diniobium nitride (space group P-31m) by DFT (r2SCAN) -> average Bader charge of Nb 0.87 e, average Bader charge of N -1.75 e
niobium carbide (space group Fm-3m) by DFT (r2SCAN) -> average Bader charge of Nb 1.81 e, average Bader charge of C -1.81 e
Ca-Nb co-doped m-HfO$_{2}$ (P21/c), 3.12 cat% Ca and 6.25 cat% Nb, zero pressure, one Hf$_{29}$Nb$_{2}$CaO$_{64}$ SQS by r2SCAN+rVV10 -> average Bader charge of Nb 2.88 e, average Bader charge of Hf 2.72 e, average Bader charge of Ca 1.57 e, average Bader charge of O -1.35 e
tetragonal (P42/nmc) Hf$_{0.5}$Zr$_{0.5}$O$_{2}$:Nb,N with Nb at a cation-site fraction of 6.25% and N at an anion-site fraction of 3.12%, zero pressure, one Hf$_{15}$Zr$_{15}$Nb$_{2}$O$_{62}$N$_{2}$ SQS by r2SCAN+rVV10 -> average Bader charge of Nb 2.73 e, average Bader charge of Hf 2.73 e, average Bader charge of Zr 2.69 e, average Bader charge of O -1.35 e, average Bader charge of N -1.57 e
tetragonal (P42/nmc) HfO$_{2}$:Nb,N with Nb at a cation-site fraction of 6.25% and N at an anion-site fraction of 3.12%, zero pressure, one Hf$_{30}$Nb$_{2}$O$_{62}$N$_{2}$ SQS by r2SCAN+rVV10 -> average Bader charge of Nb 2.72 e, average Bader charge of Hf 2.73 e, average Bader charge of O -1.36 e, average Bader charge of N -1.57 e
tetragonal (P42/nmc) ZrO2 with Ca on 3.12% of the cation sites and Nb on 6.25% of the cation sites, stress-free, one quasi-random Zr29Nb2CaO64 cell by r2SCAN+rVV10 -> average Bader charge of Nb 2.84 e, average Bader charge of Zr 2.70 e, average Bader charge of Ca 1.59 e, average Bader charge of O -1.34 e
Hf$_{0.5}$Zr$_{0.5}$O$_{2}$ in the monoclinic P21/c structure, cation sublattice 12.5% occupied by Nb and 3.12% vacant to compensate the dopant charge, zero pressure, one Zr$_{14}$Hf$_{13}$Nb$_{4}$O$_{64}$ SQS by r2SCAN+rVV10 -> average Bader charge of Nb 2.85 e, average Bader charge of Hf 2.72 e, average Bader charge of Zr 2.68 e, average Bader charge of O -1.32 e